PBEsol run on zinc-blende GaAs (F-43m), interstitial B, charge +1 (remark: from a small supercell, whose images affect the defect strongly) finished: on-site force constant of B along the softest direction = 10.4 eV/Å², on-site force constant of B along the intermediate principal axis = 10.4 eV/Å², on-site force constant of B along the stiffest direction = 15.7 eV/Å²
r²SCAN run on 4H-SiC, B_C defect, quasicubic carbon position in the 4H lattice, uncharged, spin magnetic moment 1 μB (remark: rough, as its electronic state depends on the k-points; the force constants are rough) finished: on-site force constant of B along the softest direction = 16.3 eV/Å², on-site force constant of B along the intermediate principal axis = 21.3 eV/Å², on-site force constant of B along the stiffest direction = 25.6 eV/Å²
HSE06 run on Al1 N1, B_N defect, in the q = -2 charge state finished: on-site force constant of B along the softest direction = 20.5 eV/Å², on-site force constant of B along the intermediate principal axis = 27.8 eV/Å², on-site force constant of B along the stiffest direction = 27.8 eV/Å²
HSE06 run on zinc-blende InP (F-43m), interstitial B, charge +1 finished: on-site force constant of B along the softest direction = 2.1 eV/Å², on-site force constant of B along the intermediate principal axis = 2.1 eV/Å², on-site force constant of B along the stiffest direction = 40.0 eV/Å²